Computed values

Compound & Space group & System & Method & Remark & Result \\
\hline
gaseous SnH3(NHMe) & - & name: trihydrido(methylamido)tin & G0W0@ωB97X-D3(BJ)//ωB97X-D3(BJ) & not checked against measurements & binding energy of the occupied level numbered 8 from the HOMO, degenerate sets counted once 17.3 eV; binding energy of the occupied level numbered 9 from the HOMO, degenerate sets counted once 21.6 eV; binding energy of the occupied level numbered 10 from the HOMO, degenerate sets counted once 26.8 eV \\
breaking of the Zr-O bond in a cluster model of ZrO$_{2}$, Zr(OH)$_{3}$-OZr(OH)$_{3}$, by aqueous H$_{2}$O$_{2}$ along a pathway that preserves the latter's O-O bond & - & extra explicit waters: 3, etchant: 1 M, path: new group binds to the metal first & LC-ωPBE-D3(BJ)/SMD//B3LYP-D4 & this method missed its lab check; the change with temperature is unreliable; the metal has fewer neighbors than in many solids, so may react far more easily than its film; the metal may hold too few waters; ωB97M-V's barriers on metals are below measured ones; forms with a further bridge, which can be much lower, were left out & per-bond log10 TST rate (rate in s⁻¹) for 1 M etchant at T = 80 °C 4.9 \\
beta-Ga$_{2}$O$_{3}$ & C2/m & C at the O position adjacent to Li at the Ga position, charge +1, spin 1/2, on the Ga site with 6 O at a mean 2.00 Å and the O site with 4 Ga at a mean 2.01 Å, about Cs symmetry, nucleus: O with 1 C at 1.39 Å and 1 Ga at 1.90 Å, 1.39 Å from the atom with the most spin, mean of 2 alike & r²SCAN on HSE06 geometries & this charge is never the stable one & ¹⁷O NQCC -8.64 MHz; site spin magnetisation (Voronoi-cell integration) 0.087 electrons \\
Ta-terminated (0001) face of θ-TaN & - & ordered monolayer of the phosphonic acid C4H11O3P (R-PO(OH)2 → RPO3H* + ½ H2, R = butyl) & rev-vdW-DF2 & not checked against measurements; the uncoated surface has a lower, rebuilt form; a small difference, which magnifies errors; at one density or more, a head's P has sunk onto the metal, so it's no plain phosphonate; at one density or more, a proton has passed between the heads, so the equation gives their average form & grafting energy per additional molecule between grafting densities of 3.84 and 4.48 nm⁻² (negative = favourable) -2.0 eV \\
near-interface O vacancy with incorporated F in the Al$_{2}$O$_{3}$/Ge(001) stack & - & depth 0.4 Å into a-Al$_{2}$O$_{3}$ above interface 1, the upper Ge(001) face & HISS & one site in one model; includes a wider rearrangement of the stack; not checked against measurements & energy released on binding a free F atom, with the defect in charge state 0 both before and after 4.02 eV; F binding energy with respect to the isolated atom, Fermi energy at the valence-band edge of Ge (positive if binding is favourable) 4.68 eV; F binding energy with respect to the isolated atom, Fermi energy at the centre of the Ge band gap (positive if binding is favourable) 4.21 eV \\
reaction Al(CH3CH(CH2)CH3)2* + ZrCp2Cl2* → Al(CH3CH(CH2)CH3)2Cl* + ZrCp2Cl* on Al-terminated D023-ZrAl3(110) & - & - & harmonic transition-state theory on rev-vdW-DF2 & this method missed its lab check on barriers & log10 of the forward rate constant in s⁻¹ at 200 °C, per site at unit coverages 4.7; log10 of the forward rate constant in s⁻¹ at 300 °C, per site at unit coverages 5.8; log10 of the forward rate constant in s⁻¹ at 400 °C, per site at unit coverages 6.5; log₁₀(k_−1/s⁻¹), reverse step, per site with θ = 1 for each reacting adsorbate, T = 300 °C 2.8 \\
(0001) surface of β-Si$_{3}$N$_{4}$ bearing 6.0 NH$_{2}$ and 6.0 NH per square nanometer & - & band of the bend of NH bonded to two Si (the lower in wavenumber of 2 such; one mode per cell) at the reacting site before the step N-H* + N-Hf(NH2)3* → (N)2Hf(NH2)2* + NH3 (earlier: HfCl4 binds at N-H and loses Cl as HCl, then NH3 replaces the grafted group's Cl with NH2, releasing HCl (three times)), cell area 1.5 nm² & r²SCAN+rVV10 & not checked against measurements & out-of-plane IR intensity per cell 1.4 km/mol \\
reaction TiCpCl3(g) + 5 Al(C2H5)3(g) → Al3Ti(s) + AlCp(g) + AlCl3(g) + 15 C2H4(g) + 15/2 H2(g) & - & - & RPBE//rev-vdW-DF2 & this method missed its lab check, putting depositions too far uphill & reaction energy (electronic) 12.26 eV; reaction free energy at 200 °C with each gas at 1 bar -1.20 eV; reaction free energy at 300 °C with each gas at 1 bar -3.55 eV; reaction free energy at 400 °C with each gas at 1 bar -5.88 eV \\